DFT results

Compound & Symmetry & Case & Method & Calculated band gap [eV] & measured \\
\hline
ZnS & P3m1 & - & HISS & 3.93 & ZnS (sphalerite, F-43m): band gap 3.6 eV \\
MnCr2SiSe6 & R3 & under biaxial strain of -2% in the (0001) plane & PBEsol+DMFT & 0.32 & - \\